DFT results

r2SCAN run on wurtz-stannite CdGeLi2S4 finished: ρ = 3.18 g/cm3, energy above the lowest-energy combination of other phases = -11 meV atom⁻¹, cohesive energy Ec = 3.49 eV per atom
HSE06 run on Mg3ZnO4 (space group Pm-3m) finished: calculated band gap = 4.23 eV
r2SCAN run on Mo3Al2C (space group P4132) finished: V/N = 13.4 Å3/atom
r²SCAN+rVV10 run on Sn8Te7Se (space group R3m) finished: formation energy = -0.30 eV per atom
r2SCAN run on Ba4ZrNb9O18 (space group I4/mmm) finished: RMS Fermi velocity vF,rms = 4.96 10⁵ m/s, Drude plasma frequency for E ∥ a = 3.13 eV, b-axis plasma frequency = 3.13 eV, unscreened plasma frequency along c = 0.92 eV
r2SCAN run on Cu2GeS2Te (space group Imm2) finished: r2SCAN-BTE phonon thermal conductivity at 300 K, maximised over all directions = 7.09 W/mK
spin-polarised G₀W₀@r²SCAN run on TiV2O4 (space group Fd-3m), start: r²SCAN finished: G0W0 quasiparticle energy of the lowest unoccupied d level measured from EC (r2SCAN start) = 0.00 eV
r2SCAN run on AgCd2GaO4 (space group I-42m) finished: net magnetization = 0.00 μ_B/atom
r2SCAN run on enargite-type copper thiophosphate finished: r2SCAN-BTE phonon thermal conductivity at 300 K, maximised over all directions = 6.00 W/mK
r2SCAN run on NaAu4In2 (space group I4/mcm), (310) surface finished: surface energy = 0.59 J/m^2
r²SCAN+U run on Bi3Fe3O12SrTi (space group R3) finished: net magnetization = 0.00 μ_B/atom
r²SCAN+rVV10 run on AlSiTe (space group R-3m) finished: pressure coefficient of the highest zone-center phonon frequency = 6.39 cm⁻¹ per GPa, −∂ln ω/∂ln V of the highest-frequency phonon at Γ = 0.39, Raman pressure coefficient ∂ω/∂p (highest-frequency Raman line) = 6.39 cm⁻¹ per GPa, min. mode Gruneisen parameter at Γ (wavenumbers over 50 cm⁻¹) = -0.45, bulk modulus under hydrostatic pressure = 30 GPa, ω_max(Γ) without LO-TO splitting = 487 cm-1
AMSET without the carriers' screening of phonons (r²SCAN's bands fitted to HSE06's, with spin-orbit coupling) run on CdGaSbTe (space group R3m) finished: relative contribution of polar optical phonons to electron scattering in the pure crystal at 300 K = 93 %, best-to-worst-axis S²σ ratio at 300 K from AMSET, at the electron concentration that maximizes the best-axis S²σ = 2.3, maximum n-type power factor along the best axis at 300 K (AMSET) = 9.0 μW/(cm K²), n-type electrical conductivity from AMSET at a carrier density of 10¹⁹ cm⁻³ and T = 300 K = 1749 S/cm, AMSET carrier mobility at an n-type doping level of 10¹⁹ cm⁻³ and T = 300 K = 1091 cm²/Vs
perturbation theory (r²SCAN) run on β-NaFeO2-type zinc germanium nitride finished: electronic dielectric constant supplied to AMSET = 5.5
r2SCAN run on Fe5Ge (space group P-3m1), (11-20) surface finished: WF = 4.70 eV
r2SCAN run on MgNi2Sn2 (space group Pmmn) finished: V/N = 17.2 Å3/atom
r2SCAN run on dolomite-type B2BaO6Sn, (10-14) face finished: surface energy = 0.76 J/m^2
r²SCAN+rVV10 run on AgGeLi3 (space group Cmcm) finished: Drude plasma frequency for E ∥ a = 5.92 eV, b-axis plasma frequency = 3.57 eV, unscreened plasma frequency along c = 4.74 eV, largest principal value of the plasma frequency tensor = 5.92 eV
r2SCAN run on Ba3MoO6 (space group P2_1/c) finished: TD-DFT optical penetration depth δp at λ = 30.4 nm = 22.0 nm, TD-DFT optical penetration depth δp at λ = 58.4 nm = 6.5 nm, 30.4 nm reflectivity calculated with time-dependent DFT = 0.79 %, 58.4 nm reflectivity calculated with time-dependent DFT = 10.4 %
r2SCAN run on LiSc4Al3 (space group Im-3m) finished: calculated band gap = 0.00 eV
HSE06+D3 run on sodium tetrafluorobromate (space group I4/mcm) finished: formation energy = -1.60 eV per atom
r2SCAN run on Co3Ge4Zr2 (space group Cmce), (001) face finished: WF = 4.20 eV
r2SCAN run on SmNbB4 (space group P6/mmm), (10-12) surface finished: WF = 3.49 eV
r2SCAN run on C4Ti2V3 (space group C2/m), (101) face finished: surface energy = 2.20 J/m^2
r²SCAN+rVV10 run on Tm2MgSe4 (space group Fd-3m) finished: lattice contribution to the thermal conductivity along a at 300 K (Boltzmann transport, r2SCAN functional) = 5.44 W/mK, r2SCAN lattice thermal conductivity κL in the b direction at 300 K from the phonon Boltzmann equation = 5.44 W/mK, r2SCAN BTE lattice thermal conductivity along c at 300 K = 5.44 W/mK, Λ50 at 300 K (phonon BTE, r2SCAN) = 136.4 nm, isotropic average of the lattice thermal conductivity tensor at 300 K without isotopic disorder (phonon Boltzmann equation, r2SCAN meta-GGA) = 5.50 W/mK, 4ph scattering rate Γ_4ph normalised by the total rate for heat-carrying modes at 300 K (BTE with r2SCAN force constants) = 10.8 %
G₀W₀@r²SCAN, before the exciton run on LuPaO4 (space group P4/mmm) finished: calculated G₀W₀ quasiparticle gap (excitonic effects neglected) = 4.99 eV
linear response in r²SCAN run on N2STm3 (space group P-3m1) finished: EPC constant λ = 0.26
r²SCAN+U run on ZnPt3O6 (space group Cmmm) finished: formation energy = -0.94 eV per atom
r2SCAN run on ScS2 (space group C2/m) finished: r2SCAN-BTE phonon thermal conductivity at 300 K, maximised over all directions = 10.03 W/mK
r²SCAN+D4 run on BiZr (space group Cmcm) finished: ρ = 9.90 g/cm3, energy above the lowest-energy combination of other phases = -52 meV atom⁻¹, DOS at EF = 0.62 per eV per atom
r2SCAN run on Hf5MgN6 (space group C2/m), (131) face finished: WF = 1.94 eV
r2SCAN run on Au3Cd2K (space group Cmcm), (130) face finished: WF = 3.65 eV